According to r²SCAN+rVV10, half-Heusler NdPdBi has a crystallographic density Dx of 9.77 g/cm3 and a formation energy ΔEcp relative to the most competing phases of -115 meV per atom.